Simulation summary

Q: What does rev-vdW-DF2//r²SCAN+rVV10 give for the reaction [C4H9S]* + Hf(MeCp)2Me(OMe) → Me* + [C4H9S]Hf(MeCp)2(OMe) (Hf(MeCp)2Me(OMe) = methoxo(methyl)bis(methylcyclopentadienyl)hafnium) at a full inhibitor layer of butanethiol (bound by BuSH → C4H9S* + ½ H2; 6.1 per nm²) on bare tungsten(110) (1.48 nm² periodic slab model) (remark: not checked against measurements; an inhibitor lifts off the surface, over an unknown barrier; from a constrained structure, not a true saddle)?
A: The apparent barrier (transition state vs. separated reactants) is 8.55 eV and the activation barrier from the adsorbed state is 9.04 eV.

Task: estimate the RPBE//r²SCAN+rVV10 result for the reaction C4H10N* + H2 → BuNH2 + H* at a full inhibitor layer of butylamine (bound by BuNH2 → C4H10N* + ½ H2; 5.9 per nm²) on bare Mo(110) (1.54 nm² cell) (remark: r2SCAN+rVV10 missed its lab check on layers' densities and losses; a barrierless path may exist; a higher saddle may lie on the way).
Answer: apparent barrier (transition state vs. separated reactants) 0.51 eV and maximum activation energy from any minimum along the reaction path 1.43 eV